scandium digermanide (ScGe2) (space group #63), Ga(Ge) (next to 2 Ge and 6 Sc), substituted fraction x = 1/36 / r²SCAN / average DOS within approximately ±0.4 eV of the Fermi level 0.399 states/eV per atom